First-principles data

Formula  Symmetry  Case  Theory  Result
CdHfSiO$_5$  C2/c  -  DFT-PBEsol  ΔH$_f$ -2.72 eV per atom
HfZrSi$_2$O$_8$  P$\bar{4}$2m  cell parameters taken from HfZrTi$_2$O$_8$  DFT-r2SCAN  median optical transition energy E$_{med}$ 8.900 eV
V$_6$RuPd  Pm$\bar{3}$  -  DFT (LDA)  calculated band-gap energy 0.00 eV
Mn$_2$PdAuSb$_2$  P$\bar{4}$m2  -  DFT-HSE06  magnetic moment 1.53 μB/atom